Calculated properties

gaseous Pd(allyl), name: (allyl)palladium by B2GP-PLYP-D3(BJ)//ωB97X-D3(BJ) (remark: not checked against measurements; lacks the spin-orbit correction) -> EA_v 0.33 eV
gaseous CrS3, name: chromium trisulfide by PBE0-D3(BJ)//ωB97X-D3(BJ) (remark: not checked against measurements; not a one-electron transition, so may not be a spectrum's first strong band) -> EA_v 3.43 eV, anion VDE 3.57 eV
gaseous AlH, name: aluminium monohydride by r2SCAN-D4//ωB97X-D3(BJ) (remark: not checked against measurements) -> EA_v 0.40 eV
gaseous HfF4(OH2), name: aquatetrafluorohafnium by ωB97M-V//ωB97X-D3(BJ) (remark: not checked against measurements) -> EA_v 0.05 eV, adiabatic electron affinity for forming the anion as weakly bound fragments 0.09 eV, E(neutral) − E(anion) at the optimised anion geometry (weakly bound fragments) 2.59 eV
gaseous GaClI2, name: chlorodiiodogallium by ωB97M-V//ωB97X-D3(BJ) (remark: not checked against measurements; probably a little low, as the bonds to iodine come out too short) -> EA_v 0.78 eV, anion VDE 3.10 eV
gaseous SiOI2, name: diiodooxosilicon by B2GP-PLYP-D3(BJ)//ωB97X-D3(BJ) (remark: not checked against measurements) -> EA_v 0.78 eV, adiabatic electron affinity (EA_a) 2.14 eV, anion VDE 3.01 eV
gaseous (CF3CO)2O, name: trifluoroacetic anhydride by ωB97M-V//ωB97X-D3(BJ) (remark: not checked against measurements) -> EA_v 0.45 eV, anion VDE 2.71 eV
gaseous RuO2I2, name: diiododioxoruthenium by r2SCAN-D4//ωB97X-D3(BJ) (remark: not checked against measurements; probably a little low, as the bonds to iodine come out too short) -> EA_v 2.59 eV, anion VDE 3.16 eV
gaseous TiClI, name: chloroiodotitanium by r2SCAN-D4//ωB97X-D3(BJ) (remark: not checked against measurements; probably a little low, as the bonds to iodine come out too short) -> EA_v 1.41 eV
gaseous ScI2, name: scandium diiodide by CCSD(T)//ωB97X-D3(BJ) (remark: not checked against measurements; not a one-electron transition, so may not be a spectrum's first strong band; probably a little low, as the bonds to iodine come out too short) -> EA_v 1.80 eV, anion VDE 1.79 eV
gaseous WSF, name: fluorosulfidotungsten by B2GP-PLYP-D3(BJ)//ωB97X-D3(BJ) (remark: not checked against measurements) -> EA_v 1.92 eV
gaseous FeF2, name: iron difluoride by CCSD(T)//ωB97X-D3(BJ) (remark: not checked against measurements; spin-contaminated) -> EA_v 1.35 eV, adiabatic electron affinity (EA_a) 1.36 eV, anion VDE 1.46 eV
gaseous HfI(NMe2)2, name: bis(dimethylamido)iodohafnium by ωB97M-V//ωB97X-D3(BJ) (remark: not checked against measurements; probably a little low, as the bonds to iodine come out too short) -> EA_v 0.38 eV, anion VDE 0.65 eV
gaseous GeI2, name: diiodogermylene by B2GP-PLYP-D3(BJ)//ωB97X-D3(BJ) (remark: not checked against measurements; probably a little low, as the bonds to iodine come out too short) -> EA_v 1.55 eV, anion VDE 1.88 eV
gaseous CoCp, name: (cyclopentadienyl)cobalt by CCSD(T)//ωB97X-D3(BJ) (remark: not checked against measurements) -> EA_v 0.82 eV
gaseous Fe(O2CH)2, name: bis(formato)iron by ωB97M-V//ωB97X-D3(BJ) (remark: not checked against measurements; the double hybrid and the other functionals disagree) -> EA_v 0.58 eV
gaseous WCl3Br2, name: dibromotrichlorotungsten by ωB97M-V//ωB97X-D3(BJ) (remark: not checked against measurements) -> EA_v 3.31 eV, adiabatic electron affinity (EA_a) 3.70 eV
gaseous SnBrI, name: bromoiodotin by ωB97M-V//ωB97X-D3(BJ) (remark: not checked against measurements; probably a little low, as the bonds to iodine come out too short) -> EA_v 1.59 eV, anion VDE 1.91 eV
gaseous FeOCl, name: chlorooxoiron by ωB97M-V//ωB97X-D3(BJ) (remark: not checked against measurements; a ground state's spin is unsure) -> EA_v 2.68 eV, adiabatic electron affinity (EA_a) 2.75 eV
gaseous Ti(NH2)2, name: diamidotitanium by B2GP-PLYP-D3(BJ)//ωB97X-D3(BJ) (remark: not checked against measurements; spin-contaminated) -> EA_v 0.22 eV, adiabatic electron affinity (EA_a) 0.30 eV, anion VDE 0.29 eV
gaseous GaBr2I, name: dibromoiodogallium by CCSD(T)//ωB97X-D3(BJ) (remark: not checked against measurements; probably a little low, as the bonds to iodine come out too short) -> EA_v 0.74 eV, anion VDE 3.07 eV
gaseous VBr4, name: vanadium tetrabromide by B2GP-PLYP-D3(BJ)//ωB97X-D3(BJ) (remark: not checked against measurements) -> EA_v 3.14 eV, adiabatic electron affinity (EA_a) 3.57 eV, anion VDE 3.82 eV
gaseous FeCp, name: (cyclopentadienyl)iron by CCSD(T)//ωB97X-D3(BJ) (remark: not checked against measurements; a ground state's spin is unsure) -> EA_v 0.66 eV, adiabatic electron affinity (EA_a) 0.77 eV
gaseous CFBr, name: bromofluoromethylene by CCSD(T)//ωB97X-D3(BJ) (remark: not checked against measurements) -> EA_v 0.76 eV, adiabatic electron affinity (EA_a) 1.27 eV, anion VDE 1.79 eV